First-principles data

Compound	Space group	System	Theory	Remark	Result
MgZn₃O₄	No. 38	-	GGA-PBEsol	-	mean electron effective mass 0.22 m_e
Ge₄SSe₂Te	No. 6	-3% strain along the [010] axis, no transverse cell relaxation	rev-vdW-DF2	doubtful: the gap is so narrow that the bands may be inverted	hole mass (harmonic mean over directions) 0.404 m_e
Ge₉Si	No. 160	biaxial ε∥ = -1.2%, (0001) plane	LDA	-	volume 21 Å³/atom
Ga₄P₃As	No. 121	-	GGA-PBEsol	-	hole mass (harmonic mean over directions) 0.178 m_e; shear modulus (Hill average) 50.67 GPa; Young's modulus (Hill average) 125.7 GPa; elastic constant C11 128.1 GPa; elastic constant C12 57.24 GPa